r²SCAN run on NbO8P2Tl (P21/c) finished: bulk modulus = 34 GPa
r²SCAN run on Cu2IO (I-42d) finished: sizes of spin moments (with spin-orbit coupling, Cu) = 0.32 μB, sizes of spin moments (with spin-orbit coupling, O) = 0.17 μB, net spin moment (with spin-orbit coupling) = 0.97 μB per formula unit
r2SCAN+rVV10 run on Ag2S2Se2SnSr (C2), 119Sn Mössbauer spectrum finished: isomer shift against CaSnO3 or SnO2 (Sn) = 1.48 mm/s, quadrupole splitting (Sn) = -0.15 mm/s, field gradient Vzz (Sn) = 1.81 ×10²¹ V/m², field gradient's asymmetry (Sn) = 0.10
r²SCAN run on Na3TcN3 (sodium technetium nitride) (P21/c) finished: energy above hull = 0.0 meV/atom, cohesive energy = 3.80 eV/atom, density = 3.34 g/cm³
r2SCAN+U run on F11Li6OV2 (P1) finished: volume = 10 Å³ per atom
r²SCAN run on MgAuZn11 intermetallic (C2/m) finished: interband ε2 (3 eV) = 10, interband ε2 (5 eV) = 2.3
r2SCAN shifted to the HSE06 gap run on SrTi2F10 (strontium titanium fluoride) (C2/c) finished: onset of direct absorption at 1 per μm = 6.24 eV, calculated onset above band gap = 0.13 eV, onset of direct absorption at 10 per μm = 6.64 eV, direct absorption at 589 nm = 0.00 per μm, efficiency of an ideal solar cell 0.5 μm thick by direct absorption = 0.0 %
r2SCAN+U+rVV10 run on CuMn2O6 (copper manganese oxide) (P-31m) finished: energy of formation = -1.2 eV per atom